{"formula": "tetragonal MnScGe(001) slab", "sg": "I4/mmm", "case": "6.7 Å slab", "xc": "GGA-PBEsol", "DOS within ~0.2 eV of EF [states/eV per atom]": 0.789, "spin polarization ratio near the Fermi energy [%]": -45.52, "largest atomic spin magnetic moment [μB]": 1.780}
{"formula": "monoclinic zirconium disilicide", "sg": "C2/c", "case": "Mn_Zr, site fraction 1/10", "xc": "r2SCAN+rVV10", "DOS within ~0.4 eV of EF [states/eV per atom]": 0.226, "spin polarization ratio near the Fermi energy [%]": 6.13, "net spin magnetic moment per cell [μB]": 3.99, "largest atomic spin magnetic moment [μB]": 3.664}
{"formula": "cubic AgPdSrBa", "sg": "F-43m", "case": "neutral V_Ba, 32-atom simulation cell", "xc": "r²SCAN", "average nearest-neighbor outward relaxation at the defect site [Å]": 0.165, "maximum displacement of a host atom from its unrelaxed position [Å]": 0.319}
{"formula": "monoclinic Sb2Se2Te", "sg": "C2/m", "xc": "PET-MAD-S 1.6+D3(BJ) (machine-learned potential)", "G_Hill [GPa]": 19.42, "Hill-averaged Young's modulus [GPa]": 49.63, "Poisson's ratio νH in the Hill approximation": 0.278}
{"formula": "rhombohedral BiLaO3", "sg": "R-3", "case": "neutral V_Bi, 30-atom simulation cell", "xc": "r²SCAN", "average nearest-neighbor outward relaxation at the defect site [Å]": 0.635, "maximum displacement of a host atom from its unrelaxed position [Å]": 0.857}
{"formula": "Ta5BGe3", "sg": "P63/mcm", "xc": "r²SCAN", "cell parameter a [Å]": 7.682, "lattice constant c [Å]": 5.334}
{"formula": "trigonal HfSSe", "sg": "P3m1", "case": "neutral V_Hf (site 5 of 5), 45-atom simulation cell", "xc": "r2SCAN+D3(BJ)", "average nearest-neighbor outward relaxation at the defect site [Å]": -0.217, "maximum displacement of a host atom from its unrelaxed position [Å]": 0.871}
{"formula": "tetragonal CuZr4Mg", "sg": "P4/mmm", "case": "neutral Zr_Cu, 24-atom simulation cell", "xc": "r²SCAN", "average nearest-neighbor outward relaxation at the defect site [Å]": 0.067, "maximum displacement of a host atom from its unrelaxed position [Å]": 0.141}